Computed values

## Cu$_{12}$Sb$_3$AsS$_{16}$ (Amm2), (011)-oriented surface
r2SCAN results
surface energy σ: 0.33 J/m²

## half-Heusler TiNiSn (F-43m), (110) surface, no spin
r2SCAN+rVV10 results
surface energy σ: 2.27 J/m²

## LiGeTaO$_5$ (C2/c), (001)-oriented surface
r2SCAN results
surface energy σ: 1.16 J/m²

## MgPdZn (Cmcm), (130)-oriented surface
r2SCAN results
surface energy σ: 1.02 J/m²

## AgTa$_2$F$_{12}$ (P-1), (101)-oriented surface
r2SCAN+D4 results
surface energy σ: 0.15 J/m²

## Cd2ZnSe3 (Imm2), (132) surface
r2SCAN results
surface energy σ: 0.38 J/m²

## Cu$_3$Nb$_2$O$_8$ (P-1), (01-1)-oriented surface
r2SCAN+U results
surface energy σ: 0.79 J/m²

## La$_2$AuSi$_3$ (Fmmm), (012)-oriented surface
r2SCAN results
surface energy σ: 1.03 J/m²

## Sr$_2$GaN (Pnma), (101)-oriented surface
r2SCAN results
surface energy σ: 0.62 J/m²

## Li3GdSb2 (P-3m1), (01-12) surface
r2SCAN results
surface energy σ: 0.62 J/m²

## ZnHf$_4$N$_3$ (P6$_3$/mmc), (10-10)-oriented surface
r2SCAN results
surface energy σ: 1.95 J/m²

## Ba$_2$V$_3$O$_9$ (P2$_1$), (001)-oriented surface
r2SCAN+U+rVV10 results
surface energy σ: 0.73 J/m²

## CuSiO$_3$ (copper(II) metasilicate) (Pmma), (001)-oriented surface
r2SCAN results
surface energy σ: 0.14 J/m²

## Bi$_6$TeO$_{12}$ (R-3), (10-10)-oriented surface
r2SCAN results
surface energy σ: 0.31 J/m²

## Al$_2$CTe (Pna2$_1$), (100)-oriented surface
r2SCAN results
surface energy σ: 1.04 J/m²

## CuAsSe (Pnma), (010) surface
r2SCAN results
surface energy σ: 0.44 J/m²

## SrAuSn$_3$ (I4mm), (112)-oriented surface
r2SCAN results
surface energy σ: 0.42 J/m²

## Sc$_3$SbS (C2/c), (010)-oriented surface
r2SCAN+rVV10 results
surface energy σ: 1.07 J/m²

## CuHg$_2$BS$_4$ (I-4), (103)-oriented surface
r2SCAN results
surface energy σ: 0.36 J/m²

## NbV$_3$C$_2$ (Imma), (013)-oriented surface
r2SCAN+rVV10 results
surface energy σ: 3.21 J/m²

## CaY$_2$Se$_4$ (P2/m), (111)-oriented surface
r2SCAN results
surface energy σ: 0.44 J/m²

## La$_5$Si$_3$O$_{13}$ (P6$_3$/m), (11-20)-oriented surface
r2SCAN results
surface energy σ: 0.75 J/m²

## ErPd2Ge (Pnma), (201) surface
r2SCAN results
surface energy σ: 1.34 J/m²

## Nd$_2$CoC (Immm), (015)-oriented surface
r2SCAN results
surface energy σ: 1.01 J/m²